Computed values

## corundum (aluminum(III) oxide), oxygen self-interstitial paired with aluminum-site lanthanum, most stable configuration of each charge state
HSE06 hybrid DFT results
remark: not checked against measurements
formation energy change ΔE_form of the defect in charge state 0 for a -1.5% hydrostatic change in cell volume: 650 meV
formation energy change ΔE_form of the defect in charge state 0 for a +1.5% hydrostatic change in cell volume: -633 meV
change in defect formation energy at -2% biaxial strain in the (001) plane for charge state 0: 1808 meV
change in defect formation energy at +2% biaxial strain in the (001) plane for charge state 0: -1684 meV
E_form(ε = -1%) − E_form(ε = 0), uniaxial σ ∥ [100], q = 0, lowest-energy orientation: 257 meV
E_form(ε = +1%) − E_form(ε = 0), uniaxial σ ∥ [100], q = 0, lowest-energy orientation: -355 meV

## HfSiO4 (I41/amd), Si on Hf's site next to Ti on Hf's site, in its lowest form at each charge
HSE06 hybrid DFT results
remark: it may have changed its form; not checked against measurements
formation energy change ΔE_form of the defect in charge state 0 for a -1.5% hydrostatic change in cell volume: -357 meV
change in defect formation energy at -2% biaxial strain in the (001) plane for charge state 0: -1218 meV

## wurtzite aluminium nitride (P63mc), aluminum-site silicon paired with nitrogen-site sulfur, most stable configuration of each charge state
HSE06 hybrid DFT results
remark: not checked against measurements
shift of the defect formation energy on -1.5% hydrostatic volume change, q = +1, Fermi level pinned at the valence band maximum: 219 meV
shift of the defect formation energy on +1.5% hydrostatic volume change, q = +1, Fermi level pinned at the valence band maximum: -213 meV
change in defect formation energy at -2% biaxial strain in the (001) plane for charge state +1, with the Fermi level at the VBM: 175 meV
change in defect formation energy at +2% biaxial strain in the (001) plane for charge state +1, with the Fermi level at the VBM: -171 meV
formation energy at -1% strain under [100] uniaxial stress relative to the unstrained crystal, charge state +1, energetically most favourable orientation, Fermi level at the valence band maximum: 11 meV
formation energy at +1% strain under [100] uniaxial stress relative to the unstrained crystal, charge state +1, energetically most favourable orientation, Fermi level at the valence band maximum: -35 meV

## wurtzite zinc monoxide, lithium in an interstitial position paired with zinc-site silver, most stable configuration of each charge state
HSE06 hybrid DFT results
remark: not checked against measurements
formation energy change ΔE_form of the defect in charge state 0 for a -1.5% hydrostatic change in cell volume: 164 meV
formation energy change ΔE_form of the defect in charge state 0 for a +1.5% hydrostatic change in cell volume: -162 meV
change in defect formation energy at -2% biaxial strain in the (001) plane for charge state 0: 168 meV
change in defect formation energy at +2% biaxial strain in the (001) plane for charge state 0: -198 meV
E_form(ε = -1%) − E_form(ε = 0), uniaxial σ ∥ [100], q = 0, lowest-energy orientation: 22 meV
E_form(ε = +1%) − E_form(ε = 0), uniaxial σ ∥ [100], q = 0, lowest-energy orientation: -33 meV

## monoclinic ZrO2 (P21/c), F on O's site next to Sc on Zr's site, in its lowest form at each charge
HSE06 hybrid DFT results
remark: not checked against measurements
formation energy change ΔE_form of the defect in charge state 0 for a -1.5% hydrostatic change in cell volume: -4 meV
formation energy change ΔE_form of the defect in charge state 0 for a +1.5% hydrostatic change in cell volume: 6 meV
change in defect formation energy at -2% biaxial strain in the (001) plane for charge state 0: -32 meV
change in defect formation energy at +2% biaxial strain in the (001) plane for charge state 0: 10 meV
formation energy change ΔE_form of the defect in charge state 0 (uniaxial stress ∥ [100], -1% strain): 6 meV
formation energy change ΔE_form of the defect in charge state 0 (uniaxial stress ∥ [100], +1% strain): -7 meV

## zinc blende gallium monoarsenide (F-43m), gallium-site magnesium paired with antisite gallium on the arsenic sublattice, most stable configuration of each charge state
HSE06 hybrid DFT results
shift of the defect formation energy on -1.5% hydrostatic volume change, q = -1, Fermi level pinned at the valence band maximum: 81 meV
shift of the defect formation energy on +1.5% hydrostatic volume change, q = -1, Fermi level pinned at the valence band maximum: -87 meV
change in defect formation energy at -2% biaxial strain in the (001) plane, most favorable orientation, charge state -1, Fermi level at the VBM: -32 meV
change in defect formation energy at +2% biaxial strain in the (001) plane, most favorable orientation, charge state -1, Fermi level at the VBM: -311 meV
formation energy at -1% strain under [110] uniaxial stress relative to the unstrained crystal, charge state -1, energetically most favourable orientation, Fermi level at the valence band maximum: -80 meV
formation energy at +1% strain under [110] uniaxial stress relative to the unstrained crystal, charge state -1, energetically most favourable orientation, Fermi level at the valence band maximum: -102 meV

## wurtzite gallium mononitride, nitrogen-site sulfur paired with gallium-site manganese, most stable configuration of each charge state
HSE06 hybrid DFT results
remark: not checked against measurements
shift of the defect formation energy on -1.5% hydrostatic volume change, q = +1, Fermi level pinned at the valence band maximum: 253 meV
shift of the defect formation energy on +1.5% hydrostatic volume change, q = +1, Fermi level pinned at the valence band maximum: -246 meV
change in defect formation energy at -2% biaxial strain in the (001) plane for charge state +1, with the Fermi level at the VBM: 577 meV
change in defect formation energy at +2% biaxial strain in the (001) plane for charge state +1, with the Fermi level at the VBM: -464 meV
formation energy at -1% strain under [100] uniaxial stress relative to the unstrained crystal, charge state +1, energetically most favourable orientation, Fermi level at the valence band maximum: 106 meV
formation energy at +1% strain under [100] uniaxial stress relative to the unstrained crystal, charge state +1, energetically most favourable orientation, Fermi level at the valence band maximum: -112 meV

## monoclinic gallium sesquioxide, gallium-site zirconium paired with oxygen-site carbon, most stable configuration of each charge state
HSE06 hybrid DFT results
remark: the pair may not be bound; not checked against measurements
shift of the defect formation energy on -1.5% hydrostatic volume change, q = +1, Fermi level pinned at the valence band maximum: 197 meV
shift of the defect formation energy on +1.5% hydrostatic volume change, q = +1, Fermi level pinned at the valence band maximum: -195 meV
change in defect formation energy at -2% biaxial strain in the (001) plane for charge state +1, with the Fermi level at the VBM: 764 meV
change in defect formation energy at +2% biaxial strain in the (001) plane for charge state +1, with the Fermi level at the VBM: -617 meV
strain-induced shift in formation energy for charge state q = +1 with EF at the valence band maximum, uniaxial stress along [100], ε = -1%: 134 meV
strain-induced shift in formation energy for charge state q = +1 with EF at the valence band maximum, uniaxial stress along [100], ε = +1%: -126 meV

## elemental silicon-I, selenium at a substitutional site paired with bismuth at a substitutional site, most stable configuration of each charge state
HSE06 hybrid DFT results
shift of the defect formation energy on -1.5% hydrostatic volume change, q = +1, Fermi level pinned at the valence band maximum: 167 meV
shift of the defect formation energy on +1.5% hydrostatic volume change, q = +1, Fermi level pinned at the valence band maximum: -166 meV
change in defect formation energy at -2% biaxial strain in the (001) plane, most favorable orientation, charge state +1, Fermi level at the VBM: 347 meV
change in defect formation energy at +2% biaxial strain in the (001) plane, most favorable orientation, charge state +1, Fermi level at the VBM: -135 meV
formation energy at -1% strain under [110] uniaxial stress relative to the unstrained crystal, charge state +1, energetically most favourable orientation, Fermi level at the valence band maximum: 102 meV
formation energy at +1% strain under [110] uniaxial stress relative to the unstrained crystal, charge state +1, energetically most favourable orientation, Fermi level at the valence band maximum: -64 meV